DFT results

Compound	Space group	System	Theory	Remark	Result
monoclinic-phase HfO₂ (1̄11), bare prior to replacing O with 2 F (10.7 per square nanometre)	-	recoil ejection of HfF2 from the surface, HfF₂ with 4 Hf-F bonds to the surface given 10.88 eV of translational energy straight out along the normal, its Hf starting 1.63 Å under the highest atom, single run in a 1.31 nm² cell at 0 K	r²SCAN molecular dynamics	may be off, as the trajectory didn't conserve energy well	rise in potential energy 16.85 fs into the simulation 1.04 eV; rise in potential energy 34.72 fs into the simulation 2.45 eV; rise in potential energy 55.72 fs into the simulation 3.73 eV; rise in potential energy 82.72 fs into the simulation 5.38 eV; rise in potential energy 109.72 fs into the simulation 6.12 eV; rise in potential energy 147.46 fs into the simulation 4.53 eV
Si₀.₅Ge₀.₅(100)-(2×1) with one H per dimer atom plus 13.1 additional O per nm²	-	recoil ejection of H from the surface, H recoil perpendicular to and away from the surface, outermost site, 1 H–O surface bond, cell area 1.22 nm², 0 K	PBEsol on r²SCAN geometries	not checked against measurements	ΔE for removal of neutral H to infinity (all atoms frozen) 5.23 eV
InP	-	Pt substituting for In, spin state with total moment 3 μB for defect charge 0 and 2 μB for defect charge -1	HISS	the spin is unsure; this method missed its lab check	acceptor level (0/-) above Ev 0.95 eV; acceptor level (0/-) below Ec 0.78 eV
Ga₂Se₃ monolayer in the α-In₂Se₃ structural family	-	-4% equibiaxial strain, collective polarization reversal with lattice held, initial configuration fourfold below and sixfold above, path coordinate s over all atoms	r²SCAN+rVV10	not checked against measurements	energy relative to the initial state at s = 2.1 Å 99.3 meV per 5-atom cell
a-TiO₂	-	one N2 molecule, static geometry at the minimum-energy site of one simulation cell, centre 2.07 Å from the closest atom of the guest-free glass, closest contact N···Ti = 2.43 Å	r²SCAN+rVV10	a learned potential made the glass	harmonic vibrational frequency of the guest's highest mode with the glass atoms frozen 2470 cm⁻¹; 2nd highest harmonic vibrational wavenumber of the guest in the rigid glass 330 cm⁻¹; rigid-host harmonic frequency ω of guest mode 3 (in descending order of frequency) 260 cm⁻¹; ω_harm of the guest (4th highest mode, fixed host) 250 cm⁻¹; ω_harm of the guest (5th highest mode, fixed host) 200 cm⁻¹; ω_harm of the guest (6th highest mode, fixed host) 160 cm⁻¹
amorphous In-Ga-Zn oxide (In:Ga:Zn = 2:3:1)	-	In atom (bonded to 5 O; 3.22 Å from the defect) at interstitial H (charge +1; as a hydroxyl; nearest metals Ga at 2.3 Å, Ga at 2.6 Å, In at 2.6 Å, In at 3.0 Å and Ga at 3.0 Å)	LAK on r²SCAN geometries	such values missed their lab check, which had only other elements; a learned potential made the glass	¹¹⁵In NQCC (C_Q) 165 MHz
a-In–Ga–Zn–O with cation ratio In:Ga:Zn = 1:3:6	-	Zn atom (bonded to 4 O; 3.49 Å from the defect) at an O vacancy holding two H (charge +2; as one H on metal and a hydroxyl; the missing O was bonded to 1 Ga and 3 Zn; nearest metals Ga at 1.6 Å, Zn at 2.1 Å, Zn at 2.1 Å, Zn at 2.6 Å and In at 3.4 Å)	LAK on r²SCAN geometries	such values missed their lab check; a learned potential made the glass	⁶⁷Zn quadrupolar coupling constant C_Q 13.9 MHz
F-43m BAs containing 5.7×10²⁰ cm⁻³ of Si_As defects (1.56% of As sites)	-	periodically repeated neutral dopants, lattice constants fixed at the undoped r2SCAN values, no SOC	TASK on r²SCAN geometries	not checked against measurements	VBM position above EF in the charged, jellium-compensated undoped cell with the same hole count 0.285 eV
bare TiN(100) surface	-	Cl atom (in Cl3Si; bonded to Si; one of 2 alike) of the adsorbed product of the step Si2Cl6 → SiCl3* + SiCl3* (SiCl3 = trichlorosilyl), surface concentration Γ = 0.86 nm⁻²	PBEsol ΔSCF on r²SCAN+rVV10 geometries	not checked against measurements; the product may have lower forms; a charge-transfer final state, so the main line may lie higher	ΔBE(Cl 2p3/2) vs. Cl bonded to Si in Si₂Cl₆(g) (adsorbate-free surface work function Φ added) -3.75 eV
4H-SiC (space group P6₃mc) in which Ti replaces 6.25% of the C atoms (3.0×10²¹ cm⁻³)	-	r2SCAN cell dimensions of the dopant-free crystal, periodic neutral dopants, k site 4-fold coordinated by Si, local point group m, spin-orbit effects excluded	r²SCAN	not checked against measurements; the structure may be peculiar to so small a cell	mean E − E_VBM of the Ti d level in the CB 3.93 eV; lower edge of the Ti d level in the conduction band relative to the VBM 2.70 eV; upper limit of the conduction-band Ti d level above the valence band maximum (VBM) 6.72 eV; Ti d-level occupancy (level in the CB) 0.0 %; Ti contribution to the Ti d-derived level in the conduction band 42 %
•In≡P2O dangling bond with an added F, near the HfO₂/InP(001) interface with In termination	-	1.0 Å from interface 2 on the InP side, bottom cation-terminated InP(001) surface in contact with HfO₂	HSE06	one site in one model; the site was built around H, so may be tight; a lower structure may be missing; the passivant doesn't stay bonded at the defect; the defect moves or rebonds away from this site; its depth differs with its charge; not checked against measurements	binding energy relative to an isolated F atom (positive if bound) with the Fermi level at the valence band maximum of InP 4.65 eV; F removal energy referenced to the free atom at EF = (Ec + Ev)/2 of InP (positive if bound) 3.99 eV
O at an interstitial site in amorphous Ga-Zn oxide (Ga:Zn = 1:2 at. ratio)	-	site stable as a peroxide at charge 0, O coordinated by Ga (1.94 Å) and Ga (1.94 Å), its partner O by Zn (2.05 Å) and Zn (2.06 Å)	DD-PBE0	a learned potential made the glass; not checked against measurements, and a related check on crystals missed; one site in one model; a lower form exists; includes a lasting rearrangement of the glass	transition level (0/2-) below Ec 2.05 eV; transition level (0/2-) above Ev 1.96 eV
product complex of the gas-phase ligand exchange Ru(acac)2(CO)2 + SiH(CH3)3 → RuH(acac)(CO)2 + Si(CH3)3(OC(CH3)(CHC(CH3)(O)))	-	singlet; acac: acetylacetonate	ωB97X-D3(BJ)	-	Si–O distance (bond formed in the reaction) 1.73 Å; Si-O MBO (bond formed on reaction) 0.80
rutile MgF₂	-	Ar interstitial	HSE06	the guest may have taken a host atom's site; this charge state isn't settled	nearest-neighbour Ar–F distance, charge state +2 1.74 Å; nearest-neighbour Ar–Mg distance, charge state +1 2.37 Å
distorted cubic TaN(100) without adsorbates	-	O atom (bonded to C and Si, and to Ta of the surface; O-C 1.43 Å, O-Si 1.84 Å, O-surface Ta 2.21 Å; one of 2 alike) of intact adsorbed Si(OEt)4, surface concentration Γ = 0.65 nm⁻²	RPBE ΔSCF on r²SCAN+rVV10 geometries	not checked against measurements; the thin slab distorts; the surface is metastable, as it has a lower form; the slab is probably too thin, so it may be 0.4 eV off; the hole is probably overscreened in this small cell	core-level O 1s binding-energy shift (relative to O bonded to C and Si in gaseous Si(OEt)4, after adding the adsorbate-free surface's work function) -1.34 eV
interstitial H near the pseudomorphic In₀.₅Ga₀.₅As/InP(001) interface	-	depth 3.4 Å in InP from interface 1, P-bonded (1) at charge +1, In-bonded (1) at charge -1	HSE06	one site in one model; one charge is only metastable; its depth differs with its charge; this method missed its lab check	ε(+1/0) − E_VBM, In₀.₅Ga₀.₅As 1.14 eV; E_CBM(In₀.₅Ga₀.₅As) − ε(+1/0) -0.62 eV; ε(+1/0) − E_VBM, InP 1.60 eV; E_CBM(InP) − ε(+1/0) -0.28 eV; ε(+1/-1) − E_VBM, In₀.₅Ga₀.₅As 0.84 eV; E_CBM(In₀.₅Ga₀.₅As) − ε(+1/-1) -0.32 eV
Zn(C2H5)2 adsorbed on W(110)	-	-	RPBE//rev-vdW-DF2	the same calculation in rev-vdW-DF2 missed its lab check; some starts fell apart, so it may be short-lived	chemisorption or physisorption energy (negative if bound) -0.56 eV; formation energy (reference species: Zn(s), CH₄(g), H₂(g)) 3.21 eV
AlN	-	Mg substituting for Al paired with a N vacancy, charge +1, spin 1/2, about Cs symmetry, nucleus: Al with 4 N at 1.87 to 1.92 Å, 2.98 Å from the atom with the most spin, mean of 2 alike	DD-PBE0 on HSE06 geometries	-	²⁷Al quadrupolar coupling constant -3.07 MHz; spin-up minus spin-down electron count in the atom's Voronoi cell 0.003 electrons
Ge	-	substitutional N paired with substitutional Sn, spin state with total moment 0 μB for defect charge +1 and 1 μB for defect charge 0	HISS	such barriers missed their lab check, and real ones can be far lower	Marcus barrier for electron capture in charge state +1 1.41 eV; classical h⁺ capture barrier (CCD curve crossing, q_initial = 0) 1.72 eV; Marcus barrier for hole capture in charge state 0 2.20 eV
hexagonal Ti₂AlN	P6₃/mmc, No. 194	V_N–B complex	r²SCAN+rVV10 on rescaled r²SCAN geometries	not checked against measurements	common logarithm of the vacancy content per matrix atom that puts half of the B in B–vacancy complexes at 100 °C -37.7; common logarithm of the vacancy content per matrix atom that puts half of the B in B–vacancy complexes at 400 °C -20.9; common logarithm of the vacancy content per matrix atom that puts half of the B in B–vacancy complexes at 800 °C -13.1
yttrium in place of an molybdenum atom in amorphous MoN	-	mean of the per-site values	PBEsol on r²SCAN geometries	not checked against measurements; a learned potential made the glass; other atoms move most in some hops; some hops don't start from their lowest state; the glass settled further at some sites; sites were chosen for an easy hop of the host's atom	jump barrier into an adjacent molybdenum vacancy 0.57 eV
isolated slab of 6 cation layers cleaved from bulk rutile GeO₂ (P42/mnm) along the (110) plane	-	p(2×1), clean surfaces, 2 substitutional Y at Ge sites with 1 O vacancy per 36 Å² cell, dopants in the middle of the film	one-shot HSE06 on r²SCAN+rVV10 orbitals and geometries	not checked against measurements	solution energy (taking up bixbyite Y2O3 and giving off rutile GeO2) 1.106 eV per Y
rutile GeO₂	P4₂/mnm, No. 136	Si substituting for O	r²SCAN with HSE06 band edges	a further charge may be stable	most positive stable charge 6 e
a-In–Ga–Zn–O with cation ratio In:Ga:Zn = 10:1:1	-	O atom (bonded to 3 In and 1 Ga; 2.70 Å from the defect) at an O vacancy holding two H (charge +2; as one H on metal and a hydroxyl; the missing O was bonded to 3 In and 1 Ga; nearest metals Ga at 1.8 Å, In at 2.2 Å, In at 2.5 Å, In at 2.8 Å and In at 3.6 Å)	r²SCAN	such values missed their lab check; a learned potential made the glass; includes a lasting rearrangement of the glass	C_Q(¹⁷O) -2.80 MHz; EFG tensor asymmetry 0.12